First-principles data

Task: estimate the RPBE result for diffusion of C in bulk bcc Ta (remark: the same calculation in r2SCAN missed its lab check).
Answer: energy difference between substitutional C and the most stable state of C there 2.84 eV and interstitial C energy relative to the most stable C site there 0.00 eV

Task: estimate the DFT (r2SCAN) result for carbon diffusion along the Σ11 (113)[1-10] symmetric tilt grain boundary in face-centered cubic silver (remark: this method missed its lab check).
Answer: energy difference between substitutional C and the most stable state of C there 0.69 eV and interstitial C energy relative to the most stable C site there 0.00 eV